Within harmonic transition-state theory on r²SCAN+rVV10//rev-vdW-DF2, the reaction CH3CH2OH* → CH2CH2OH* + H* on Mo(110) precovered with 10.7 O per nm² (1.12 nm² cell) (remark: the same calculation in rev-vdW-DF2 missed its lab check on clean surfaces' barriers; the layer has a lower arrangement that the search missed; the layer rearranges into a higher form than its reference, and a lower one may exist; any barrier to entering the layer is left out) is found to have a log10 γ (reaction probability per gas-phase collision with the surface, no blocking by the layer, 300 °C) of -1.9. a layer of atomic H on the Ru(10-11) surface (10.6 H atoms/nm²) was studied in rev-vdW-DF2 (remark: this method missed its lab check on pure metals), where its mean adsorption energy per adsorbed H atom w.r.t. ½ H2 in the gas phase, negative if exothermic equals -0.60 eV. An O atom (bonded to 1 In and 2 Ga; 3.19 Å from the defect) at an O vacancy (charge 0; the missing O was bonded to 3 Ga; nearest metals Ga at 1.5 Å, Ga at 1.7 Å, Ga at 1.9 Å, Ga at 3.6 Å and Ga at 3.6 Å) in indium gallium oxide (amorphous, 1 In per 5 Ga) was studied in r²SCAN (remark: not checked against measurements; a learned potential made the glass; with the core hole its sign may differ), where its initial-state oxygen 1s core-electron binding energy minus its mean value in the film without defects equals -0.10 eV and its initial-state contribution to the O 1s binding energy shift, referenced to the same atom with no defect present equals -0.13 eV. Within rev-vdW-DF2, an ordered monolayer of the phosphonic acid C6H6F9O3P (R-PO(OH)2 → RPO3H* + ½ H2, R = 1H,1H,2H,2H-perfluorohexyl) on (111) face of bare silver (packing density 3.47 molecules/nm², 1 per supercell) (remark: this kind of calculation missed its lab check; such changes were mostly too negative) is found to have a work function shift ΔΦ on coating of 1.17 eV. The reaction O-Si(NCO)3* + H2O → O-Si(NCO)2(OH)* + HNCO (co-reactant's ligand exchange; following O-H* + Si(NCO)4 → O-Si(NCO)3* + HNCO; the grafted Si is bonded to one O of the surface) on OH-functionalized amorphous SiO2 (4.1 groups/nm²) (cell area 1.45 nm²) was studied in transition-state theory on r²SCAN+rVV10 (remark: this method missed its lab check on barriers; a higher saddle may lie on the way; one patch of a glass that a learned potential made), where its log_10 k(300 °C) for barrier crossing by the adsorbed reactant (k in s⁻¹) equals 5.1 and its log_10 k(400 °C) for barrier crossing by the adsorbed reactant (k in s⁻¹) equals 5.9. An aluminum-for-magnesium substitution (AlMg) in ordered Mg0.5Zn0.5O (Pmc2_1) (chemically ordered alloy, elemental reservoirs (Δμi = 0 for all species)) was studied in HSE (remark: not checked against measurements), where its defect formation energy E^f for a mid-gap Fermi level equals -2.14 eV, its lowest-formation-energy charge state at midgap equals 1 e and its defect formation energy of the +1 charge state for EF at the valence band edge equals -4.07 eV. Within harmonic transition-state theory on r²SCAN+rVV10//rev-vdW-DF2, the reaction Si2H6* → 2 SiH3* on Si-terminated PtSi(011) (axes b < a < c) precovered with 15.8 Si per nm² (1.58 nm² cell) (remark: the same calculation in rev-vdW-DF2 missed its lab check on clean surfaces' barriers; the search may have missed a lower arrangement of the layer) is found to have a lg(k_fwd/s⁻¹) at 200 °C of 0.0, a lg(k_fwd/s⁻¹) at 300 °C of 2.1, a lg(k_fwd/s⁻¹) at 400 °C of 3.5 and a reactive sticking coefficient at 300 °C (log10) of -9.6. Within rev-vdW-DF2, the band of the antisymmetric deformation of CH3 bonded to C (2 modes per cell) at the reacting site after the step EtSH → SEt* + H* (EtSH dissociates at a bond to H) on clean (110) surface of tungsten (1.1 nm² surface cell) (remark: such values missed their lab check in r2SCAN+rVV10; the product may have lower forms) is found to have a mean harmonic wavenumber weighted by IR intensity of 1435 cm⁻¹.